Computed values

compound  symmetry  case  method  result  experiment
TiPtGe  P4/nmm  +2.25% biaxial strain in the (001) plane  WC  electronic density of states near the Fermi level (within about 0.2 eV) 0.415 states/eV per atom  -
Co₃Ni₂AgIn₂  R3m  -  r2SCAN  electronic density of states near the Fermi level (within about 0.2 eV) 0.736 states/eV per atom; spin polarization near the Fermi level -60.06 %; largest local spin magnetic moment μ_spin 1.840 Bohr magnetons  -
Nb₂Co₃Cu  R-3m  +2% biaxial strain in the (10-10) plane, other dimensions held  WC  electronic density of states near the Fermi level (within about 0.2 eV) 1.454 states/eV per atom  -
Fe3Al  Fm-3m  -  MS-B86bl  electronic density of states near the Fermi level (within about 0.2 eV) 1.055 states/eV per atom; average electron speed at the Fermi level 2.589 10⁵ m/s; spin polarization near the Fermi level -55.72 %; largest local spin magnetic moment μ_spin 2.371 Bohr magnetons  ordered moment 1.46 μB (for Fe, Fe II site, average)
PtSiCSn  Pmm2  -  TPSS  electronic density of states near the Fermi level (within about 0.2 eV) 0.309 states/eV per atom  -
TaWAl₆  C2/m  -  WC  electronic density of states near the Fermi level (within about 0.2 eV) 0.408 states/eV per atom  -
CoPdNi  Imm2  +1.6% biaxial strain in the (001) plane, other dimensions held  PBEsol  electronic density of states near the Fermi level (within about 0.2 eV) 0.979 states/eV per atom; average electron speed at the Fermi level 3.057 10⁵ m/s; spin polarization near the Fermi level -70.02 %; largest local spin magnetic moment μ_spin 1.887 Bohr magnetons; MAE per atom (> 0 for easy axis) 0.012 meV per atom; magneto-crystalline anisotropy energy (MAE) per volume (positive values favour an easy axis) 0.159 MJ/m³  -
Hf₂ReS₃Se₃  Cm  +0.5% biaxial strain in the (001) plane  r2SCAN+D3(BJ)  electronic density of states near the Fermi level (within about 0.2 eV) 0.166 states/eV per atom; E_strain 0.339 meV per atom; average in-plane normal stress (+ tensile, − compressive) 0.510 GPa  -